1. monoclinic Ge1 Ni3 Pd1 Pt1 Si3 (Pm): PET-OMat-S (machine-learned potential) vt (polycrystal) 1.987 km/s, Debye temperature derived from elastic moduli 282.7 K
2. Be3ZnTe2S2 (Cmm2): PET-MAD-S 1.6 (machine-learned potential) vt (polycrystal) 3.163 km/s, Debye temperature derived from elastic moduli 387.1 K
3. ZrNbFe2Co2 (Imm2): PET-OMat-S (machine-learned potential) vt (polycrystal) 2.827 km/s, Debye temperature derived from elastic moduli 394.7 K
4. La6Ag3Au (Amm2): MACE-MPA-0 (machine-learned potential) vt (polycrystal) 1.486 km/s, Debye temperature derived from elastic moduli 160.2 K
5. trigonal As2 Cs1 Na2 Rb3 (P3m1): MACE-MPA-0 (machine-learned potential) vt (polycrystal) 1.466 km/s, Debye temperature derived from elastic moduli 143.1 K
6. orthorhombic Mo1 Ta3 W5 (Imm2): MACE-MPA-0 (machine-learned potential) vt (polycrystal) 2.646 km/s, Debye temperature derived from elastic moduli 346.0 K
7. tetragonal Fe1 Pd4 Pt4 (I4/mmm): PBEsol vt (polycrystal) 2.254 km/s, Debye temperature derived from elastic moduli 309.2 K
8. cubic Al1 Au4 Ga3 Zr4 (P-43m): HSE06 vt (polycrystal) 2.513 km/s, Debye temperature derived from elastic moduli 305.5 K